Computed values

According to r2SCAN, monoclinic Li$_5$AlSi$_2$O$_8$ [C2] has a distance to the next valence band of 0.15 eV.
According to r2SCAN, triclinic Li$_3$Ag$_3$P$_2$S$_8$ [P1] has a distance to the next valence band of 0.14 eV.
At the r2SCAN level, monoclinic LaC$_2$AtO$_6$ [C2/c] shows a distance to the next valence band of 0.00 eV.
According to r2SCAN, CdK2RbF5 [No. 71] has a distance to the next valence band of 0.09 eV.
According to r²SCAN+rVV10, triclinic C$_{15}$H$_{11}$NOS$_2$ [P$\bar{1}$] has a distance to the next valence band of 0.11 eV.
According to r²SCAN+rVV10, triclinic C$_{18}$H$_5$F$_5$ [P$\bar{1}$] has a distance to the next valence band of 0.02 eV.
According to r²SCAN+rVV10, Cs2HoYSe4 [P2/m] has a distance to the next valence band of 0.00 eV.
According to r2SCAN, K2GeSi6O15 [Cc] has a distance to the next valence band of 0.00 eV.
According to r2SCAN, Ruddlesden–Popper Nd$_2$Ti$_2$O$_5$S$_2$ has a distance to the next valence band of 0.00 eV.
According to r²SCAN+rVV10, C6H4ClN3O4 [P21] has a distance to the next valence band of 0.00 eV.
At the r²SCAN+rVV10 level, trigonal RbLaMgBr$_6$ [P$\bar{3}$1c] shows a distance to the next valence band of 0.00 eV.
According to r²SCAN+rVV10, tetragonal CsCd$_4$P$_3$ [P4/mmm] has a distance to the next valence band of 0.05 eV.
According to r2SCAN, monoclinic Pb$_2$SnF$_8$ [C2/m] has a distance to the next valence band of 0.09 eV.
At the r2SCAN level, trigonal RbTlMo$_2$O$_8$ [P$\bar{3}$m1] shows a distance to the next valence band of 0.00 eV.
According to r2SCAN, monoclinic potassium ammonozincate (K$_2$Zn(NH$_2$)$_4$) [P2$_1$/c] has a distance to the next valence band of 0.00 eV.
At the r2SCAN level, trigonal Fr$_2$LiGaF$_6$ [P$\bar{3}$m1] shows a distance to the next valence band of 0.00 eV.
According to r2SCAN, SrP2TeO8 [P21/c] has a distance to the next valence band of 0.00 eV.
According to r²SCAN+rVV10, triclinic C$_{23}$H$_{16}$O [P$\bar{1}$] has a distance to the next valence band of 0.01 eV.
At the r²SCAN+rVV10 level, CsBaTaS4 [P21/m] shows a distance to the next valence band of 0.03 eV.
According to r2SCAN, La2SiO4Te [Pbcm] has a distance to the next valence band of 0.00 eV.
At the r2SCAN level, tetragonal Ti$_2$GeO$_6$ [P4$_2$/mnm] shows a distance to the next valence band of 0.33 eV.
According to r2SCAN, triclinic magnesium disulfate (MgS$_2$O$_7$) [P$\bar{1}$] has a distance to the next valence band of 0.06 eV.
At the r²SCAN+rVV10 level, monoclinic Rb$_5$Cl$_2$F$_3$ [C2/m] shows a distance to the next valence band of 0.01 eV.
At the r2SCAN level, rhombohedral LaBN$_2$ [R$\bar{3}$c] shows a distance to the next valence band of 0.00 eV.
At the r2SCAN level, monoclinic CuAuSe$_2$S$_2$ [P2$_1$/m] shows a distance to the next valence band of 0.09 eV.
According to r2SCAN, monoclinic Ba$_8$In$_8$O$_{19}$ [Cm] has a distance to the next valence band of 0.02 eV.
At the r2SCAN level, rhombohedral caesium hexafluoroantimonate (CsSbF$_6$) [R$\bar{3}$] shows a distance to the next valence band of 0.00 eV.
According to r²SCAN+rVV10, rhombohedral Cs$_4$Pm$_3$BiS$_8$ [R$\bar{3}$m] has a distance to the next valence band of 0.27 eV.
At the r²SCAN+rVV10 level, C2H10BGa [P212121] shows a distance to the next valence band of 0.00 eV.
According to r2SCAN, NaGaH3BP2O10 [C2/c] has a distance to the next valence band of 0.00 eV.
At the r²SCAN+rVV10 level, monoclinic RbZnInBr$_4$ [P2$_1$/m] shows a distance to the next valence band of 0.00 eV.
At the r²SCAN+rVV10 level, monoclinic Tl$_2$Cu$_2$ThTe$_4$ [C2/m] shows a distance to the next valence band of 0.19 eV.